Calculated properties

wurtzite AlN in P6$_{3}$mc, Sr-on-Al substitution, charge 0, spin 1/2, about Cs symmetry, nucleus: N with 4 Al at 1.85 to 1.90 Å, 2.73 Å from the atom with the most spin, mean of 2 alike by DD-PBE0 on HSE06 geometries => a$_{iso}$(¹⁴N) 4.05 MHz, dipolar hyperfine coupling T of ¹⁴N (A∥ = A$_{iso}$ + 2T) 3.11 MHz, C$_{Q}$(¹⁴N) -0.14 MHz, Voronoi atomic spin population ρ 0.053 electrons
wurtzite GaN in P63mc, interstitial Ag, charge +2, spin 1/2, about Cs symmetry, nucleus: N with 3 Ga at 1.90 to 2.01 Å and 1 Ag at 2.07 Å, with the most spin by HSE06 hybrid DFT => a$_{iso}$(¹⁴N) 26.2 MHz, dipolar hyperfine coupling T of ¹⁴N (A∥ = A$_{iso}$ + 2T) 30.2 MHz, C$_{Q}$(¹⁴N) 4.08 MHz, η 0.09, Voronoi atomic spin population ρ 0.626 electrons, l = 0 projected spin population in the atom's PAW sphere 0.017 electrons
h-BN, complex of a B-on-N antisite defect and a Si-on-B substitution, at the measured lattice, charge 0, spin 1/2, about Cs symmetry, nucleus: N with 3 B at 1.44 to 1.45 Å, 2.92 Å from the atom with the most spin, mean of 2 alike by r2SCAN on HSE06 geometries (remark: in a test radical the isotropic part was over 25% off the all-electron value) => a$_{iso}$(¹⁴N) 7.63 MHz, dipolar hyperfine coupling T of ¹⁴N (A∥ = A$_{iso}$ + 2T) 1.93 MHz